According to r2SCAN meta-GGA, TiIrGa2 [#63] has an interband ε2 (3 eV) of 19 and an interband ε2 (5 eV) of 8.8.

At the r2SCAN meta-GGA level, LaAuSi [#187] shows a states at the Fermi level of 0.72 per eV per atom.

According to r2SCAN meta-GGA, Li2NiP2S6 [P312] has a Neel temperature of 20 K, a mean field temperature of 24 K, a Curie Weiss temperature of 6.4 K, a magnon bandwidth of 8.3 meV and a fastest magnon speed of 2.4 km/s.

According to r2SCAN meta-GGA, Rb3TlF6 [#139] has an energy above hull of 103 meV/atom, a cohesive energy of 3.51 eV/atom, a density of 4.21 g/cm³ and a formation energy with spin-orbit coupling of -2.538 eV/atom.

At the r2SCAN meta-GGA level, Hf3ZrPd12 [P4/mmm] shows an absorption of a small sphere in water (400 to 700 nm) of 6.0 μm²/μm³ and an absorption of a small sphere in water (700 to 1350 nm) of 1.5 μm²/μm³.

According to r2SCAN meta-GGA, TlSCN [Pbcm] has a volume of 22 Å³ per atom.

According to r2SCAN+rVV10, K4Tm3ScSe8 [R-3m] has an electron mass (in the ab plane) of 0.65 m_e and an electron mass (along c) of 1.0 m_e.

At the r2SCAN meta-GGA level, V5RhPt4 [P4/mmm] shows a states at the Fermi level of 0.63 per eV per atom.

At the r2SCAN meta-GGA level, Sc6GeAs3S2 [#12] shows a unscreened plasma energy of free electrons of 3.33 eV, a least unscreened plasma energy over polarisations of 3.24 eV, a lowest plasmon of 17.94 eV, a sunlight absorbed by an opaque piece of 60 %, a daylight through a 10 nm film of 36 % and a width of hyperbolic range of 0.00 eV.

At the r2SCAN meta-GGA level, KCeCu2P2 [#164] shows a field gradient Vzz (K) of -2.55 ×10²¹ V/m², a field gradient's asymmetry (K) of 0.00, a quadrupole coupling size (K) of 3.72 MHz, a highest NQR line (K) of 1.86 MHz, a field gradient Vzz (Cu) of 10.4 ×10²¹ V/m² and a field gradient's asymmetry (Cu) of 0.00.

At the r2SCAN meta-GGA level, ordered LaGa0.5Al1.5 [#25] shows a unscreened plasma energy of free electrons of 3.62 eV, a least unscreened plasma energy over polarisations of 3.11 eV, a lowest plasmon of 12.64 eV, a sunlight absorbed by an opaque piece of 50 %, a daylight through a 10 nm film of 27 % and a width of hyperbolic range of 0.00 eV.

At the r2SCAN+rVV10 level, Cs2GeSe3 [#12] shows a bulk over shear modulus of 2.32, a longitudinal sound speed of 2.38 km/s, a transverse sound speed of 1.24 km/s, a mean sound speed of 1.39 km/s, a Debye temperature of 124 K and a minimum lattice thermal conductivity of 0.24 W/(m K).

According to r2SCAN+rVV10, FrAtBr2 [#166] has a mean electron effective mass of 0.71 electron masses.

According to r2SCAN meta-GGA, SrCa2Ag3 [#123] has an interband ε2 (3 eV) of 4.6 and an interband ε2 (5 eV) of 2.9.

According to r2SCAN meta-GGA, Y2GaSi2 [#71] has a shear modulus of 53.3 GPa, a Young's modulus of 132 GPa, a Poisson ratio of 0.24, a density of 4.93 g/cm³, a hydrostatic bulk modulus of 83.4 GPa and a universal anisotropy index of 0.38.

At the r2SCAN meta-GGA level, Pt2CuZn5 [I4/mmm] shows a volume of 14 Å³ per atom.

According to r2SCAN+U+rVV10, K3Cu2Br2Cl5 [#139] has a calculated band gap of 0.0 eV.

According to r2SCAN meta-GGA, DyNiGe [#62] has an elastic constant (C11) of 178 GPa, an elastic constant (C12) of 57.2 GPa, an elastic constant (C13) of 73.1 GPa, an elastic constant (C22) of 219 GPa, an elastic constant (C23) of 100 GPa and an elastic constant (C33) of 181 GPa.

At the r2SCAN+rVV10 level, Y4BiSb2As [#10] shows a wavelength (dip in reflectance) of 480 nm and a reflectance (dip in reflectance) of 36 %.

According to r2SCAN meta-GGA, Sr2ZnPtO6 [#148] has a unscreened plasma energy of free electrons of 1.48 eV, a least unscreened plasma energy over polarisations of 1.38 eV, a sunlight absorbed by an opaque piece of 78 %, a daylight through a 10 nm film of 84 %, a width of hyperbolic range of 0.00 eV and a mean interband ε2 from 800 to 2500 nm of 5.2.

According to r2SCAN meta-GGA, Ti4RuAg [#123] has a mean Bader basin volume (Ti) of 13.5 Å³, a mean Bader basin volume (Ru) of 20.9 Å³ and a mean Bader basin volume (Ag) of 22.4 Å³.

At the r2SCAN+rVV10 level, C16H12CdN6S4 [#14] shows an elastic constant (C11) of 25.9 GPa, an elastic constant (C12) of 11.2 GPa, an elastic constant (C13) of 14.5 GPa, an elastic constant (C22) of 19.7 GPa, an elastic constant (C23) of 10.3 GPa and an elastic constant (C33) of 21.7 GPa.

According to r2SCAN meta-GGA, Ni3Zn2 [Fdd2] has a volume of 11 Å³ per atom.

At the r2SCAN meta-GGA level, PrNi12B6 [#36] shows a states at the Fermi level per eV per atom of its element (Pr 5d) of 0.48, a states at the Fermi level per eV per atom of its element (Ni 3d) of 0.48 and a states at the Fermi level per eV per atom of its element (B 2p) of 0.25.